Computed values

At the r2SCAN level, B2 AlSc (Pm-3m, cubic) (remark: not checked against measurements) shows a Sc s-orbital share of the PDOS at EF of 8 %, a PDOS_Sc-p(EF)/ΣPDOS(EF) of 1 %, a Sc-d fraction of the projected DOS at the Fermi energy of 74 %, an Al s-orbital share of the PDOS at EF of 2 %, a PDOS_Al-p(EF)/ΣPDOS(EF) of 13 % and an Al-d fraction of the projected DOS at the Fermi energy of 2 %.
At the r2SCAN level, Ni3SrGe2 (P6_3/mmc, hexagonal) (remark: not checked against measurements) shows a PDOS_Sr-p(EF)/ΣPDOS(EF) of 1 %, a Sr-d fraction of the projected DOS at the Fermi energy of 4 %, a Ni s-orbital share of the PDOS at EF of 3 %, a PDOS_Ni-p(EF)/ΣPDOS(EF) of 3 %, a Ni-d fraction of the projected DOS at the Fermi energy of 60 % and a Ge s-orbital share of the PDOS at EF of 3 %.
At the r2SCAN level, CrB-type VB (Cmcm) (remark: not checked against measurements) shows a V-d fraction of the projected DOS at the Fermi energy of 93 %, a B s-orbital share of the PDOS at EF of 1 % and a PDOS_B-p(EF)/ΣPDOS(EF) of 6 %.
According to r2SCAN, half-Heusler ZnNiSb (remark: not checked against measurements) has a Ni s-orbital share of the PDOS at EF of 2 %, a PDOS_Ni-p(EF)/ΣPDOS(EF) of 7 %, a Ni-d fraction of the projected DOS at the Fermi energy of 35 %, a Zn s-orbital share of the PDOS at EF of 3 %, a PDOS_Zn-p(EF)/ΣPDOS(EF) of 6 % and a Zn-d fraction of the projected DOS at the Fermi energy of 1 %.